First-principles data

Task: estimate the r2SCAN+rVV10 result for I4/mcm TlInSe2(100) on R-3m SrUO4(01-12).
Answer: ideal work of separation 0.40 J/m², shortest film–substrate distance 2.50 Å and dipole potential step across the interface 0.84 eV

Q: What does r2SCAN give for the ZnS (110)–Pt2Ga3 interface?
A: The γ_int is 1.00 J/m².

Task: estimate the r2SCAN with HSE06 band edges result for the SiGe (001)–PtGe interface.
Answer: n-SBH 0.89 eV and p-SBH 0.14 eV

Q: What does r2SCAN give for interfacial P-site N in the In0.5Al0.5P/In0.5Ga0.5P(001) heterostructure (areal density 1.55 × 10¹⁴ cm⁻²)?
A: The energy at the P site in bulk In0.5Ga0.5P relative to the main interface site is 0.63 eV, the dopant energy when replacing phosphorus in the seventh atomic layer on the In0.5Ga0.5P side, referenced to the principal interface site is 0.63 eV, the solute energy measured from the principal interface site (substitutional for P, third In0.5Ga0.5P atomic plane) is 0.63 eV, the relative energy when substituting for P in the first In0.5Ga0.5P atomic layer (main interface site = 0) is 0.31 eV, the energy difference ΔE (P site in the 2nd In0.5Al0.5P atomic plane minus main interfacial site) is 0.00 eV and the energy at the P site in bulk In0.5Al0.5P relative to the main interface site is 0.01 eV.

Task: estimate the r2SCAN result for the Si (001)–CaGe interface.
Answer: γ_int 0.21 J/m²

Task: estimate the r2SCAN result for the ZnO (0001)–Au3In interface.
Answer: γ_int 0.52 J/m²

Task: estimate the r2SCAN result for Rh3Se8 on β-Ga2O3(001).
Answer: γ_int 1.75 J/m²

Q: What does r2SCAN+rVV10 give for cubic RuAl (100) covered by cubic MgO (100) (remark: an idealized interface; this method failed its lab check)?
A: The static (relaxed-ion) inverse interfacial capacitance is -0.4 m²/F and the interface contribution to EOT (relaxed ions) is -0.1 Å.

Q: What does HSE06 + SOC give for an InP/In0.5625Al0.1875Ga0.25As heterostructure on a (001) InP substrate?
A: The ΔEc (In0.5625Al0.1875Ga0.25As relative to InP) is -0.151 eV, the ΔEv (InP relative to In0.5625Al0.1875Ga0.25As) is -0.351 eV, the calculated band gap of InP is 1.384 eV and the calculated band gap of In0.5625Al0.1875Ga0.25As is 0.882 eV.

Task: estimate the r2SCAN with hybrid band edges result for amorphous Al0.9Si0.1O1.55 on 4H-SiC (remark: a learned potential made the glass).
Answer: VBO (barrier for holes from 4H-SiC into Al0.9Si0.1O1.55) 3.146 eV

Task: estimate the HSE06 + SOC result for an InAs1−xPx (x = 0.8125)/InxAl1−xAs (x = 0.375) heterostructure on a (001) InP substrate.
Answer: ΔEc (In0.375Al0.625As relative to InAs0.1875P0.8125) 0.495 eV, ΔEv (InAs0.1875P0.8125 relative to In0.375Al0.625As) -0.051 eV, calculated band gap of InAs0.1875P0.8125 1.166 eV and calculated band gap of In0.375Al0.625As 1.611 eV

Q: What does HSE06 + SOC give for a MgTe/HgxCd1−xTe (x = 0.0625) heterostructure on a (001) Hg0.0625Cd0.9375Te substrate?
A: The ΔEc (Hg0.0625Cd0.9375Te relative to MgTe) is -1.111 eV, the ΔEv (MgTe relative to Hg0.0625Cd0.9375Te) is -0.690 eV, the calculated band gap of MgTe is 2.935 eV and the calculated band gap of Hg0.0625Cd0.9375Te is 1.134 eV.